Calculations on Sr₂Al₂O₅ (space group Ima2, orthorhombic) with r²SCAN (on a learned potential's structures, which DFT didn't relax again where its forces were small, with any size correction from that potential's own relaxations) yield an interstitial Cu migration barrier along the lowest-energy path of 1.12 eV.
Calculations on Sr₃CdO₄ (space group I4̄3m, cubic) (ion: Cu, by: interstitial, directions: 1) with r²SCAN (on a learned potential's structures, which DFT didn't relax again where its forces were small, with any size correction from that potential's own relaxations) yield an interstitial Cu migration barrier along the lowest-energy path of 2.74 eV.
Calculations on Ba₁₂Zr₉W₂O₃₆ (space group Cmmm, orthorhombic) (ion: Cu, by: interstitial, directions: 1) with r²SCAN (on a learned potential's structures, which DFT didn't relax again where its forces were small, with any size correction from that potential's own relaxations) yield an interstitial Cu migration barrier along the lowest-energy path of 4.30 eV.
With r²SCAN (on a learned potential's structures, which DFT didn't relax again where its forces were small, with any size correction from that potential's own relaxations), we obtain for Rb₂Si₄O₉ (space group P6₃/m, hexagonal) (ion: Cu, by: interstitial, directions: 1) an interstitial Cu migration barrier along the lowest-energy path of 0.54 eV.
Calculations on orthorhombic perovskite CaHfO₃ (ion: Cu, by: interstitial, directions: 1) with r²SCAN (on a learned potential's structures, which DFT didn't relax again where its forces were small, with any size correction from that potential's own relaxations) yield an interstitial Cu migration barrier along the lowest-energy path of 0.52 eV.
Calculations on Si₄₁C₃₉ (space group P4̄, tetragonal) (ion: Cu, by: interstitial, directions: 1) with r²SCAN (on a learned potential's structures, which DFT didn't relax again where its forces were small, with any size correction from that potential's own relaxations) yield an interstitial Cu migration barrier along the lowest-energy path of 1.71 eV.
With r²SCAN (on a learned potential's structures, which DFT didn't relax again where its forces were small, with any size correction from that potential's own relaxations), we obtain for Th₃NpO₈ (space group I4̄3m, cubic) (ion: Cu, by: interstitial, directions: 1) an interstitial Cu migration barrier along the lowest-energy path of 2.69 eV.
Calculations on Mg₃V₂O₈ (space group P4₃32, cubic) (ion: Cu, by: interstitial, directions: 1) with r²SCAN+U (on a learned potential's structures, which DFT didn't relax again where its forces were small, with any size correction from that potential's own relaxations) yield an interstitial Cu migration barrier along the lowest-energy path of 2.45 eV.
Calculations on Ca2Al2O5 (space group Ima2) with r²SCAN (on a learned potential's structures, which DFT didn't relax again where its forces were small, with any size correction from that potential's own relaxations) yield an interstitial Cu migration barrier along the lowest-energy path of 0.44 eV.
With r²SCAN (on a learned potential's structures, which DFT didn't relax again where its forces were small, with any size correction from that potential's own relaxations), we obtain for spinel Mg₂GeO₄ (ion: Cu, by: interstitial, directions: 1) an interstitial Cu migration barrier along the lowest-energy path of 0.2 eV.
With r²SCAN (on a learned potential's structures, which DFT didn't relax again where its forces were small, with any size correction from that potential's own relaxations), we obtain for Y2O2(CO3) (space group C2/c) (ion: Cu, by: interstitial, directions: 1) an interstitial Cu migration barrier along the lowest-energy path of 2.16 eV.
Calculations on Y₄Zr₃O₁₂ (space group P1̄, triclinic) with r²SCAN (on a learned potential's structures, which DFT didn't relax again where its forces were small, with any size correction from that potential's own relaxations) yield an interstitial Cu migration barrier along the lowest-energy path of 0.52 eV.
Calculations on Ca₃Ga₂Te₂O₁₂ (space group I4₁/acd, tetragonal) (ion: Cu, by: interstitial, directions: 1) with r²SCAN (on a learned potential's structures, which DFT didn't relax again where its forces were small, with any size correction from that potential's own relaxations) yield an interstitial Cu migration barrier along the lowest-energy path of 4.13 eV.
Calculations on Ca4TiSn3O12 (space group R-3) (ion: Cu, by: interstitial, directions: 1) with r²SCAN (on a learned potential's structures, which DFT didn't relax again where its forces were small, with any size correction from that potential's own relaxations) yield an interstitial Cu migration barrier along the lowest-energy path of 2.11 eV.
Calculations on Y₃V₄O₁₂ (space group P2₁, monoclinic) (ion: Cu, by: interstitial, directions: 1) with r²SCAN (on a learned potential's structures, which DFT didn't relax again where its forces were small, with any size correction from that potential's own relaxations) yield an interstitial Cu migration barrier along the lowest-energy path of 4.39 eV.
With r²SCAN (on a learned potential's structures, which DFT didn't relax again where its forces were small, with any size correction from that potential's own relaxations), we obtain for calcium ferrite-type CaAl₂O₄ (space group Pnma, orthorhombic) (ion: Cu, by: interstitial, directions: 1) an interstitial Cu migration barrier along the lowest-energy path of 0.26 eV.
With r²SCAN (on a learned potential's structures, which DFT didn't relax again where its forces were small, with any size correction from that potential's own relaxations), we obtain for Mg₂Ti₃O₈ (space group P4₃32, cubic) (ion: Cu, by: interstitial, directions: 1) an interstitial Cu migration barrier along the lowest-energy path of 2.37 eV.
Calculations on BeAl2O4 (space group Pnma) with r²SCAN (on a learned potential's structures, which DFT didn't relax again where its forces were small, with any size correction from that potential's own relaxations) yield an interstitial Cu migration barrier along the lowest-energy path of 1.12 eV.